gas-phase ion-pair formation e⁻ + GeH2(vinyl) → GeH(vinyl)⁺ (rearranged) + H⁻ + e⁻; r2SCAN-D4//ωB97X-D3(BJ) (remark: not checked against measurements); thermodynamic threshold energy at 0 K 9.02 eV
the gas-phase ion-pair formation e⁻ + GaMe2(NH3) → GaMe(NH3)⁺ + CH3⁻ + e⁻; CCSD(T)//ωB97X-D3(BJ) (remark: not checked against measurements); thermodynamic threshold energy at 0 K 8.32 eV
electron-impact ion-pair formation from gas-phase ZrOBr2 giving ZrBr2⁺ and O⁻; PBE0-D3(BJ)//ωB97X-D3(BJ) (remark: not checked against measurements); thermodynamic threshold energy at 0 K 13.15 eV
the gas-phase dissociative electron attachment e⁻ + GeHF → GeH + F⁻; r2SCAN-D4//ωB97X-D3(BJ) (remark: not checked against measurements); thermodynamic threshold energy at 0 K 1.99 eV
the gas-phase dissociative electron attachment e⁻ + GeH2(NH3) → GeH(NH3)⁻ (as loosely held pieces) + H; B2GP-PLYP-D3(BJ)//ωB97X-D3(BJ) (remark: not checked against measurements); thermodynamic threshold energy at 0 K 2.46 eV
gas-phase reaction e + Mo(NH$_{2}$)$_{2}$ → NH$_{2}$⁺ + Mo(NH$_{2}$) + 2e; ωB97M-V//ωB97X-D3(BJ) (remark: not checked against measurements; a structure keeps a stray imaginary mode); thermodynamic threshold energy at 0 K 14.70 eV
the gas-phase dissociative ionization e⁻ + ScOF → ScO + F⁺ + 2 e⁻; B2GP-PLYP-D3(BJ)//ωB97X-D3(BJ) (remark: not checked against measurements); thermodynamic threshold energy at 0 K 23.33 eV
gas-phase dissociative electron attachment e⁻ + SiMe3(NC4H8) → SiMe3⁻ + NC4H8, ligand: pyrrolidino; PBE0-D3(BJ)//ωB97X-D3(BJ) (remark: not checked against measurements); thermodynamic threshold energy at 0 K 3.09 eV